DFT results

NbO₅As (space group P4/n, No. 85) / HSE06 / calculated lowest direct bandgap: 5.07 eV
V₇CH₃Se₁₄ (space group P3, No. 143) / r2SCAN+rVV10 / formation energy: -0.71 eV/atom
ordered inverse spinel VMg₂O₄ (space group P4₁22, No. 91) / HSE06 / calculated lowest direct bandgap: 2.90 eV
Mg₉W₁₂O₂H₂S₂₄IBr₉Cl₆ (space group P3, No. 143) / r²SCAN / net spin moment: 0.00 Bohr magnetons per atom
PbNa₂S₂ (space group C2/c, No. 15) / HSE06 / calculated lowest direct bandgap: 2.84 eV / calculated energy gap including spin-orbit interaction: 2.29 eV
Sc2CuSi2 (space group P4/mbm) / r²SCAN / bulk modulus: 109 GPa
Lu₇As₃Se₆ (space group P-31m, No. 162) / r²SCAN / G: 42 GPa / Young modulus: 102 GPa
Cu₂Ce₉O₂₀ (space group I4₁/a, No. 88) / r2SCAN+U / bulk modulus: 181 GPa
PrHfO3F (space group Fd-3m) / r²SCAN (remark: 4f moments left out) / net spin moment: 0.00 Bohr magnetons per atom
BaMgO2 (space group Cmcm) / r²SCAN / bulk modulus: 94 GPa
HfSiO₄ (space group I4₁/amd, No. 141), Au interstitial / r2SCAN, against HSE06's band edges / donor energy level below the bottom of the conduction band: 2.69 eV / acceptor ionization energy: 4.55 eV / energy separation between the deepest defect level and the nearest band edge: 2.69 eV
Ni4GeSi3 (space group Pm), (011) surface, slab: large / the study of adsorption in BEEF-vdW (on RPBE's structures) / BEEF-vdW error estimate for E_ads(Cl): 0.12 eV / σ(E_ads) of OH from the BEEF-vdW ensemble: 0.15 eV / BEEF-vdW ensemble uncertainty in the adsorption energy difference between Cl and OH: 0.06 eV